crystal & system & functional & result \\
\hline
isolated system of one neutral technetium atom and one neutral tungsten atom & lowest electronic state found, positive when W carries the partial positive charge & scalar-relativistic r2SCAN & dipole moment (0.8 Å apart) -0.29 D; dipole moment (0.9 Å apart) -0.30 D; dipole moment (1 Å apart) -0.32 D; dipole moment (1.1 Å apart) -0.42 D; dipole moment (1.2 Å apart) -0.65 D; dipole moment (1.3 Å apart) -0.66 D \\
gaseous Cu(acac)(PH3) & acac: acetylacetonato & PBE0-D3(BJ) & dipole moment 1.87 D; HOMO energy -5.92 eV; calculated HOMO-LUMO gap 5.24 eV; zero-point energy 366.5 kJ/mol; standard entropy at 298 K 476 J/(mol K); harmonic wavenumber of the strongest infrared band 1654 cm-1 \\
gaseous MoF5Cl & name: chloropentafluoromolybdenum & ωB97M-V without VV10//ωB97X-D3(BJ) & dipole moment 1.00 D \\
gaseous SiH2 & - & PBE0-D3(BJ) & dipole moment 0.16 D; HOMO energy -6.89 eV; calculated HOMO-LUMO gap 3.77 eV; zero-point energy 30.5 kJ/mol; standard entropy at 298 K 208 J/(mol K); harmonic wavenumber of the strongest infrared band 2042 cm-1 \\